Calculated properties

Q: What does hybrid DFT (HSE06) give for a Hf atom (bonded to 7 O at 2.02 to 2.31 Å; 6.5 Å from the defect's centre; 4.1 Å into the monoclinic HfO2 from the interface) at interstitial H (charge +1; 0.2 Å into the monoclinic HfO2 from the interface) in a stack of m-phase HfO2(001) on an amorphous SiO2 layer (remark: one small model of the interface)?
A: The intrinsic-atomic-orbital (IAO) charge of Hf (ground state) is 1.56 e.

Q: What does hybrid DFT (HSE06) give for a Hf atom (bonded to 5 O at 2.03 to 2.46 Å and 1 N at 2.08 Å; bonded to the added N; 0.3 Å into the amorphous HfO2 from the interface) at an O vacancy with added N (charge -1; 0.9 Å into the amorphous InGaZn4O7 from the interface) in a stack of amorphous HfO2/amorphous InGaZn4O7 heterostructure (remark: one small model of the interface)?
A: The intrinsic-atomic-orbital (IAO) charge of Hf (ground state) is 1.41 e.